Computed values

Crystal & System & Functional & Remark & Net Bader charge on the adsorbate [e] & Work function change on adsorption [eV] & Highest harmonic wavenumber of the adsorbate [cm-1] \\
\hline
CH2OH adsorbed on Mo(321) precovered with 3.0 (CH3)3CN per nm² & 1.67 nm² cell & rev-vdW-DF2 & the layer has a lower arrangement that the search missed; the search may have missed a lower arrangement of the layer & -0.49 & -0.07 & 3050 \\
CH3 adsorbed on Si-terminated NbSi2(10-12) precovered with 5.2 I per nm² & 1.53 nm² cell & rev-vdW-DF2 & - & -0.63 & 0.00 & 3017 \\
Ir(acac)3(ads) on Ir(111) at a precoverage of 15.5 Zn nm⁻² & 1.61 nm² cell, acac: acetylacetonate & rev-vdW-DF2 & - & -0.04 & -0.40 & 3107 \\
I adatom on Rh(111) already carrying 3.0 CH₂CHCH₂ species/nm² & surface cell area 1.01 nm² & rev-vdW-DF2 & - & -0.12 & 0.05 & 116 \\